Computed values

A Hf-on-Zn substitution in ilmenite-type ZnTiO3 [R-3] (Hf doping level: 25%) was studied in MS1, where its net spin moment of the cell equals 2 μB and its largest spin moment on one atom equals 0.737 μB.
A Co-on-Ru substitution in RuPdGa2 intermetallic [Fm-3m] (1 of 8 replaced) was studied in DFT (r2SCAN) (remark: doubtful), where its net spin moment of the cell equals 1.29 μB.